Crystal, Symmetry, System, lab value, Functional, Remark, Result
In₂AlPAs₂, P3m1, "Zn-on-Al substitution (ZnAl) (next to 1 As and 3 P), site fraction 1/8", -, HSE06, -, theoretical widest band gap in the vicinity of the Fermi level 1.123 eV; theoretical E_gap (HOMO-LUMO) 0.000 eV
TiNbSn₄, I4/mcm, "Mo-on-Nb substitution (MoNb), site fraction 1/4", -, PBEsol, -, electronic DOS in a window of about ±0.4 eV centered on the Fermi energy 0.648 states/eV per atom
Pt₂BiSbAs₂, P2₁, -, -, r2SCAN, -, electronic DOS in a window of about ±0.4 eV centered on the Fermi energy 0.161 states/eV per atom; mixing enthalpy with respect to P213 PtSbAs and P213 PtBiAs 7.824 meV atom⁻¹
AlN, F-43m, -, "AlN (P63mc): shear modulus = 127 GPa (typical polycrystalline ceramic, density 3.23 g/cm3), Young's modulus = 340 GPa, Poisson's ratio = 0.25 (ceramic, 298 K)", PET-OMat-S (machine-learned potential), -, Hill shear modulus 125.4 GPa; Young's modulus (Voigt–Reuss–Hill average) 308.3 GPa; stiffness matrix element C11 289.5 GPa; stiffness matrix element C12 140.4 GPa; stiffness matrix element C44 177.6 GPa; Poisson's ratio (Voigt–Reuss–Hill average) 0.230
Hf₂MoPtSi₂, Pmc2₁, "Ga-on-Si substitution (GaSi) (site 1 of 2), site fraction 1/8", -, r2SCAN, -, ΔE_sub 0.8 eV
Si₅GeC₄, Imm2, -, -, LDA, -, theoretical VBM–CBM gap 0.0 eV
Y₂Co₂Zn, Immm, "(100)-oriented surface, 8.1-Å-thick slab", -, HSE06, doubtful: it includes the strain energy of another functional's geometry, surface energy 1.4 J/m2
Sc₆Ir₅Pt, Cmmm, "neutral Ir monovacancy (VIr) (site 2 of 3), 36-atom supercell", -, HSE06, doubtful, electronic DOS in a window of about ±0.4 eV centered on the Fermi energy 0.278 states/eV per atom
Y₂Pt₄InGa₃, P4̄m2, "neutral Y on the Ga site (YGa) (8-fold site), 30-atom supercell", -, r²SCAN+SOC, -, electronic DOS in a window of about ±0.4 eV centered on the Fermi energy 0.475 states/eV per atom
Sc2HfPd3Ge3, Amm2, "(110) surface, 7.3 Å film", -, r²SCAN+SOC, -, theoretical VBM–CBM gap 0.0 eV
CdZn₂STe₂, P3m1, "neutral Cd monovacancy (VCd), supercell size: 24 atoms, reference: pure elements", -, BLYP+D3(BJ), doubtful: it includes the strain energy of another functional's geometry, formation enthalpy 3.0 eV
In5N3As2, R-3m, "(11-20) surface, 3.5 Å film", -, HSE06, -, theoretical Eg (direct) 1.180 eV